Computed values

r2SCAN meta-GGA gives Ti8Cu3Zn (space group P4/mmm) an interband ε2 (3 eV) of 11 and an interband ε2 (5 eV) of 6.4. r2SCAN+rVV10 gives AgBiSnSe4 (space group Imma) an interband ε2 (3 eV) of 13 and an interband ε2 (5 eV) of 8.6. r2SCAN meta-GGA gives V4MoFe3 (space group Pmmm) an interband ε2 (3 eV) of 24 and an interband ε2 (5 eV) of 9.8. r2SCAN meta-GGA gives Sr3Pd8Bi (space group R3m) an interband ε2 (3 eV) of 13 and an interband ε2 (5 eV) of 6.0.